First-principles data

DFT (r2SCAN) run on substitutional Sb on Si sites at the (103)[010] symmetric tilt grain boundary of C11b-WSi₂, optimal segregation site, A = 1.00 nm² per solute atom finished: shortest Sb-W distance from the solute = 2.69 Å, shortest Sb-Si distance from the solute = 2.72 Å, Bader charge of the Sb solute = -0.07 e, V_Voronoi of the Sb solute = 14.8 Å3